Simulation summary

Calculations on gallium incorporated on the germanium sublattice (GaGe) in rhombohedral GeIn2NiO6 (space group #146) (1 in every 4 substituted) with HSE06 (remark: doubtful: it includes the strain energy of another functional's geometry) yield a substitution energy E_sub of 1.71 eV.
With HSE06, we obtain for rhombohedral AlBa2Pt2 (space group #166) (remark: doubtful: it includes the strain energy of another functional's geometry) an E_form of -0.87 eV per atom.
With r2SCAN, we obtain for a neutral oxygen interstitial (O_i) in α-chromium (32-atom simulation cell) a largest displacement magnitude among host-lattice atoms of 0.221 Å.
With B3LYP, we obtain for ruthenium incorporated on the copper sublattice (RuCu) in chalcopyrite-type CuN2P (1 in every 8 substituted) (remark: doubtful: the moment doesn't fit the electron count, so bands are partly filled on this k-mesh) a theoretical widest band gap in the vicinity of the Fermi level of 0.484 eV, a theoretical HOMO-LUMO energy gap ΔE_HL of 0.000 eV, a total magnetization of the cell of 1.5 Bohr magnetons and a highest spin moment of any atom of 1.093 Bohr magnetons.
Calculations on As substituting for O (4-fold site) in bridgmanite (MgSiO3) (space group Pnma) (1 in 24) with HSE06 yield a substitution energy E_sub of 11.20 eV.
With HSE06, we obtain for a neutral germanium monovacancy (VGe) in orthorhombic GeHfPt (space group #62) (24-atom supercell, referenced to the pure elements) (remark: doubtful: it includes the strain energy of another functional's geometry) an E_form of 2.48 eV.
Calculations on rhodium incorporated on the silicon sublattice (RhSi) in eulytine (bismuth orthosilicate) (1 in every 6 substituted) with r2SCAN yield a substitution energy E_sub of 9.28 eV.
With PET-OMat-S (machine-learned potential), we obtain for a neutral titanium monovacancy (VTi) (site 2 of 2) in rhombohedral Hf3N8TaTi4 (space group #166) (32-atom supercell, referenced to the pure elements) an E_form of 2.57 eV.
With r2SCAN, we obtain for the orthorhombic In2O3Ti (100) surface (space group #62) (d_slab = 12.0 Å) a surface energy γ of 0.31 J/m².
Calculations on hexagonal Ni6P4Sc (space group #187) with PBEsol yield a lattice constant a of 6.507 Å and a c-axis length of 3.486 Å.
Calculations on the (110) surface of LaCu2F6 (space group C2/m) (7.4 Å film) with WC yield a magnetization M of 0.11 Bohr magnetons per atom.
Calculations on the cubic AlNi2V (110) surface (space group #225) (d_slab = 8.1 Å) with LDA yield a work function Φ of 4.75 eV.
With PET-MAD-S 1.6 (machine-learned potential), we obtain for monoclinic BiGeScTe2Y3 (space group #6) an E_form of -1.34 eV per atom.
Calculations on lithium incorporated on the gallium sublattice (LiGa) in tetragonal CuGaY2 (space group #123) (1 in every 8 substituted) with BEEF-vdW yield a near-Fermi-level density of states (DOS, window half-width ≈ 0.4 eV) of 0.797 states/eV per atom.
With optB88-vdW, we obtain for monoclinic Cd4S3SnTe2 (space group #8) a near-Fermi-level density of states (DOS, window half-width ≈ 0.4 eV) of 0.198 states/eV per atom.
With rev-vdW-DF2, we obtain for the (100) surface of PdAg2 (space group Pnma) (11.5 Å film) a work function Φ of 4.77 eV.